Computed values

HSE06 + spin-orbit coupling run on Sc3GaO6 [R-3], electrons finished: thermopower at 300 K for a doping level of 1e+18 cm⁻³ = -712 μV K⁻¹, thermopower at 300 K for a doping level of 1e+19 cm⁻³ = -514 μV K⁻¹, thermopower at 300 K for a doping level of 1e+20 cm⁻³ = -318 μV K⁻¹, thermopower at 300 K for a doping level of 1e+21 cm⁻³ = -137 μV K⁻¹